Calculated properties

With PET-MAD-S 1.6 (machine-learned potential), we obtain for tetragonal YScPd2 [P4/mmm] a lowest optical phonon frequency at Γ (imaginary shown as negative) of 84.56 cm-1. Calculations on trigonal CaBi2O6(11-20) [P-31m] (8.3 Å thick film) with HSE06 yield a computed bandgap energy of 2.33 eV.